When O1 P2 Si2 (#36) (+2% biaxial strain in the (001) plane, other dimensions held) is calculated with PBE+D4, the directional harmonic mean hole mass ⟨1/m_h*⟩⁻¹ is 0.729 m₀, the strain energy is 5.263 meV/atom and the avg. in-plane stress (+ = tension) is 2.446 GPa.
When Cr3 O6 Ti1 (#146) (+1.5% shear strain between [1-100] and [0001]) is calculated with GGA-PBE, the mean nearest-neighbor separation is 1.971 Å, the shortest bond length from O to its first coordination sphere is 1.959 Å and the longest O bond length in the first coordination shell is 2.099 Å.
When Li2TiF6 (P42/mnm) (-4.5% biaxial strain in the (001) plane, other dimensions held) is calculated with HSE06, the computed minimum direct band gap is 6.705 eV.
We ran LDA on Co8 Ta3 Ti1 (#156) and found that its volume per atom is 11.8 Å^3/atom.
We ran GGA-PBE on a nanosheet of germanium selenide (+1.5% biaxial strain in its plane) and found that its computed minimum direct band gap is 1.302 eV.
We ran GGA-PBE on WO3 (Pm-3m) (+1% biaxial strain in the (001) plane) and found that its wavenumber of the lowest-lying optical phonon at the Brillouin zone centre (negative if imaginary) is -347.1 cm⁻¹.
We ran MACE-MPA-0 (machine-learned potential) on Cu1 Fe6 Ni1 (#123) and found that its volume per atom is 11.9 Å^3/atom.
When ordered Cd₀.₅Zn₀.₅Se (#156) (+1% biaxial strain in the (0001) plane, other dimensions held) is calculated with Stillinger-Weber (force field) (remark: without LO-TO splitting), the ω_max(Γ) is 312 cm⁻¹.
We ran GGA-PBE on C6 Fe19 Lu5 (#191) and found that its a-axis length is 5.031 Å and its lattice constant c is 16.21 Å.
We ran LDA on a nanosheet of S1 Se1 Ti1 (on the lattice of HfSSe) and found that its mean nearest-neighbor separation is 2.472 Å, its height difference Δz between the highest and lowest atoms is 2.732 Å and its mean distance between the titanium site and the 6 closest atoms is 2.501 Å.
We ran r²SCAN on Co1 Cu1 (#166) and found that its electronic DOS in a window of about ±0.2 eV centered on the Fermi energy is 0.550 states/eV per atom, its mean Fermi velocity ⟨v_F⟩ is 5.237 10⁵ m/s, its degree of spin polarisation around E_F is -53.91 % and its maximum spin magnetic moment on a single atom is 1.952 μ_B.
When Ag1 Li1 O4 S1 (#173) is calculated with PBEsol+D3, the directional harmonic mean hole mass ⟨1/m_h*⟩⁻¹ is 3.304 m₀.